When vacant O site near the boundary between non-crystalline SiO2 and non-crystalline InGaZnO4 (1.2 Å from interface 2 on the amorphous InGaZnO4 side) is calculated with HSE06 (remark: one site in one model; the glass itself may hold the carrier; includes a wider rearrangement of the stack; a lower structure may be missing; this method missed its lab check), the transition level above valence band of amorphous InGaZnO4 (+2/0) is 2.13 eV.
When an O vacancy with added S near the interface of amorphous Al2O3 on amorphous InGaZnO4 (5.1 Å into the amorphous Al2O3 from interface 1) is calculated with HISS (remark: one site in one model; a metastable level in HSE06; includes a wider rearrangement of the stack; the same calculation in HSE06 missed its lab check), the transition level above valence band of amorphous InGaZnO4 (+4/+3) is 3.27 eV.